Simulation summary

crystal; space group; system; theory; remark; electron affinity (EA) [eV]; experimental value
InBiS2 (010) surface; C2/m, #12; 9.3 Å slab; r2SCAN meta-GGA; -; 4.68; -
Bi2In2Sb2Te9; -; 2D form; TASK; -; 4.43; -
HfTeSe4; -; S substituting for Se (next to 2 Hf and 1 Te) in a sheet, 1 in 24; r2SCAN meta-GGA; -; 4.58; -
Rb2GeBr2I2 (100) surface; I4/mmm, #139; 13.6 Å slab; r2SCAN meta-GGA; -; 3.57; -
Zr2CoS4 (010) surface; Cm, #8; 5.4 Å slab; HSE12s; doubtful: this k-mesh is coarse for a metal; 4.21; -
SnS; P212121; (001) surface, 13.9 Å film; HISS; -; 3.31; SnS (Pnma): electron affinity 3.65 eV (single crystal, 300 K, XPS and IPES)
YBiO3 (0001) surface; R-3, #148; 19.7 Å slab; HSE06 hybrid DFT; -; 3.17; -
Pb2CdSe3; P-3m1; (10-10) surface, 14.6 Å film; HSE12; -; 3.61; -